DFT results

compound, symmetry, case, functional, result
Ag3ZnIn3, P63/mmc, -, r²SCAN, lattice constant a 8.686 Å; c-axis lattice parameter 4.378 Å; mass density 8.515 g/cm^3; average nearest-neighbor distance ⟨d_NN⟩ 2.774 Å; smallest interatomic separation 2.747 Å
(11-20)-oriented rhombohedral Mn2ZnC surface, R3m, 4.2 Å thick film, GGA-PBEsol, surface energy per unit area 2.39 J m⁻²